Simulation summary

formula  symmetry  case  theory  formation energy (charge +1, Fermi level at VBM) [eV]  formation energy (charge 0, Fermi level at VBM) [eV]  formation energy (charge -1, Fermi level at VBM) [eV]
Cd2SnSiAs4  I-4, no. 82  substitutional Dy impurity at the Cd site, site 2c at 0 0.5 0.25, in the growth that favours it most  r²SCAN+rVV10 with HSE06 band edges  1.11  2.01  3.70